crystal  space group  method  remark  result  measured
Sn3W(PO4)6  R3  r²SCAN shifted to the HSE06 gap  -  refractive index at long wavelengths 1.71; electronic permittivity 2.91; refractive index at 589 nm 1.74; birefringence at long wavelengths 0.003; birefringence at 589 nm 0.004; Abbe number 27  -
Cs3Ce2YS6  C2/m  r²SCAN+rVV10 shifted to the HSE06 gap  -  refractive index at long wavelengths 2.01; electronic permittivity 4.05; refractive index at 589 nm 2.07; birefringence at long wavelengths 0.060; birefringence at 589 nm 0.071; Abbe number 23  -
MgMnF6  P-31c  r²SCAN+U shifted to the HSE06 gap  -  refractive index at long wavelengths 1.60; electronic permittivity 2.57; refractive index at 589 nm 1.63; birefringence at long wavelengths 0.005; birefringence at 589 nm 0.005; Abbe number 36  -
Fr2KDyCl6  Fm-3m  r²SCAN+rVV10 shifted to the HSE06 gap  4f levels left out  refractive index at long wavelengths 1.66; electronic permittivity 2.77; refractive index at 589 nm 1.69; Abbe number 44; onset of direct absorption at 1 per μm 6.58 eV; calculated onset above band gap 0.19 eV  -
Li3NiMn3O8  P-1  r²SCAN+U shifted to the HSE06 gap  -  refractive index at long wavelengths 2.20; electronic permittivity 4.85; refractive index at 589 nm 2.31; birefringence at long wavelengths 0.256; birefringence at 589 nm 0.292; onset of direct absorption at 1 per μm 2.81 eV  -
C4H12AgNSe5  Cc  r²SCAN+rVV10 shifted to the HSE06 gap  -  refractive index at long wavelengths 2.17; electronic permittivity 4.69; refractive index at 589 nm 2.48; birefringence at long wavelengths 0.238; birefringence at 589 nm 0.682; onset of direct absorption at 1 per μm 2.00 eV  -
LaNiPoO6  C2  r²SCAN+U shifted to the HSE06 gap  -  refractive index at long wavelengths 2.15; electronic permittivity 4.64; refractive index at 589 nm 2.27; birefringence at long wavelengths 0.205; birefringence at 589 nm 0.257; onset of direct absorption at 1 per μm 2.67 eV  -
In3Al13S21  Cm  r²SCAN shifted to the HSE06 gap  -  refractive index at long wavelengths 2.22; electronic permittivity 4.93; refractive index at 589 nm 2.31; birefringence at long wavelengths 0.013; birefringence at 589 nm 0.015; Abbe number 18  -
PbBiS2F  P4/nmm  r²SCAN shifted to the HSE06 gap + spin-orbit coupling  -  refractive index at long wavelengths 3.85; electronic permittivity 14.9; refractive index at 589 nm 4.19; birefringence at long wavelengths 1.316; birefringence at 589 nm 1.401; onset of direct absorption at 1 per μm 0.84 eV  -
EuCl3·6H2O  P2/c  r²SCAN+rVV10 shifted to the HSE06 gap  -  refractive index at long wavelengths 1.58; electronic permittivity 2.51; refractive index at 589 nm 1.61; birefringence at long wavelengths 0.029; birefringence at 589 nm 0.045; Abbe number 18  refractive index 1.5784 (monoclinic, single crystal, at 589.3 nm, middle principal value, immersion)
CsReBrCl3  Ama2  r²SCAN+rVV10 shifted to the HSE06 gap  -  refractive index at long wavelengths 2.20; electronic permittivity 4.86; refractive index at 589 nm 1.76; birefringence at long wavelengths 0.187; birefringence at 589 nm 0.606; onset of direct absorption at 1 per μm 1.87 eV  -
Tl3Hg2Cl7  I4/mmm  r²SCAN+rVV10 shifted to the HSE06 gap  -  refractive index at long wavelengths 2.10; electronic permittivity 4.39; refractive index at 589 nm 2.22; birefringence at long wavelengths 0.091; birefringence at 589 nm 0.131; onset of direct absorption at 1 per μm 2.45 eV  -
YSiO2N  Cmcm  r²SCAN shifted to the HSE06 gap  -  refractive index at long wavelengths 1.86; electronic permittivity 3.45; refractive index at 589 nm 1.88; birefringence at long wavelengths 0.086; birefringence at 589 nm 0.092; Abbe number 48  -
TiVO4  I41md  r²SCAN+U shifted to the HSE06 gap  -  refractive index at long wavelengths 2.53; electronic permittivity 6.39; refractive index at 589 nm 2.71; birefringence at long wavelengths 0.011; birefringence at 589 nm 0.029; onset of direct absorption at 1 per μm 2.39 eV  -
LiLa2TcO6  P21/c  r²SCAN shifted to the HSE06 gap  -  refractive index at long wavelengths 2.52; electronic permittivity 6.35; refractive index at 589 nm 1.06; birefringence at long wavelengths 0.238; birefringence at 589 nm 1.097; onset of direct absorption at 1 per μm 1.52 eV  -
SrEuI4  P2/m  r²SCAN+rVV10 shifted to the HSE06 gap  -  refractive index at long wavelengths 1.83; electronic permittivity 3.34; refractive index at 589 nm 1.87; birefringence at long wavelengths 0.033; birefringence at 589 nm 0.043; Abbe number 24  -
C10H9NO6Zn  P-1  r²SCAN+rVV10 shifted to the HSE06 gap  -  refractive index at long wavelengths 1.74; electronic permittivity 3.01; refractive index at 589 nm 1.77; birefringence at long wavelengths 0.343; birefringence at 589 nm 0.383; Abbe number 25  -
C32H20N4  P-1  r²SCAN+rVV10 shifted to the HSE06 gap  -  refractive index at long wavelengths 2.02; electronic permittivity 4.07; refractive index at 589 nm 2.39; birefringence at long wavelengths 0.792; birefringence at 589 nm 1.539; onset of direct absorption at 1 per μm 2.47 eV  -
Ba3LaScS6  R-3c  r²SCAN+rVV10 shifted to the HSE06 gap  -  refractive index at long wavelengths 2.32; electronic permittivity 5.41; refractive index at 589 nm 2.46; birefringence at long wavelengths 0.097; birefringence at 589 nm 0.137; Abbe number 11  -
Ba2ZnF6  Cmce  r²SCAN shifted to the HSE06 gap  -  refractive index at long wavelengths 1.56; electronic permittivity 2.42; refractive index at 589 nm 1.57; birefringence at long wavelengths 0.001; birefringence at 589 nm 0.001; Abbe number 93  -
Ca3ZnO4  Pmn21  r²SCAN shifted to the HSE06 gap  -  refractive index at long wavelengths 1.79; electronic permittivity 3.22; refractive index at 589 nm 1.83; birefringence at long wavelengths 0.023; birefringence at 589 nm 0.024; Abbe number 33  -
SmYNBr3  C2/m  r²SCAN+rVV10 shifted to the HSE06 gap  -  refractive index at long wavelengths 2.07; electronic permittivity 4.30; refractive index at 589 nm 2.14; birefringence at long wavelengths 0.060; birefringence at 589 nm 0.071; Abbe number 22  -
C8H7BrO2Ru  P-1  r²SCAN+rVV10 shifted to the HSE06 gap  -  refractive index at long wavelengths 1.87; electronic permittivity 3.50; refractive index at 589 nm 1.92; birefringence at long wavelengths 0.167; birefringence at 589 nm 0.194; Abbe number 24  -
SrPbBi2TiNb2O12  I4mm  r²SCAN shifted to the HSE06 gap  -  refractive index at long wavelengths 2.38; electronic permittivity 5.66; refractive index at 589 nm 2.47; birefringence at long wavelengths 0.048; birefringence at 589 nm 0.055; onset of direct absorption at 1 per μm 3.83 eV  -